First-principles data

formula; system; functional; remark; overall barrier (largest rise from any state to a later one, desorption included) [eV]
α-cristobalite SiO2(101) with 4.9 single silanols per nm²; etch step (*NH)Si(CH3)3 + HF(g) + H2O(g) → *NH2 + H2O(g) + SiF(CH3)3(g) (HF breaking the last Si-N back bond, with H2O as the proton's relay), 1.63 nm² cell; HSE06-D3(BJ)//r²SCAN+rVV10 with a ωB97M-V cluster correction; "r2SCAN+rVV10 missed its lab check on barriers; a better way to the gas may need less"; 1.20